Compound	Symmetry	Case	Method	Remark	Result
Al3Sc	Pm-3m	randomly placed Ru atoms on Al sites, 12.0 per 100 lattice sites, or 16% of the Al sites	r²SCAN on PBEsol geometries	-	DOS at EF 0.43 states/(eV atom)
TaN	P-6m2	unsupported (0001) film with a thickness of 1.3 nm, made, thickness 9 atomic layers, two Ta-terminated surfaces, plus an ordered top-side Cl adlayer, areal density 6.7 at./nm²	PBEsol + non-self-consistent spin-orbit coupling on rescaled r²SCAN geometries	a slightly lower magnetic state may exist	DOS at EF per conductor atom 0.213 states/(eV atom)
ScAl	Pm-3m	free-standing 1.19 nm thick (110) film, 5 atomic layers	RPBE on rescaled r²SCAN geometries	-	DOS at EF 0.582 states/(eV atom)
Ta	Im-3m	randomly distributed substitutional Rh on Ta sites, 3.0 defects per 100 lattice sites	LDA on PBEsol geometries	-	DOS at EF 1.1 states/(eV atom)